PET-MAD-S 1.6 (machine-learned potential) predicts that tetragonal K₅Cl₄I in P4/mmm has a C44 of 5.50 GPa.
rigid-ion Morse (force field) predicts that Sr3Ti2ZrO9 in P4/mmm has a C44 of 99.68 GPa.
MACE-MPA-0 (machine-learned potential) predicts that In3ScO6 in R3 has a C44 of 63.55 GPa.
MACE-MPA-0 (machine-learned potential) gives tetragonal intermetallic Ti₂W₂RuCu₃ in I4mm a C44 of 73.31 GPa.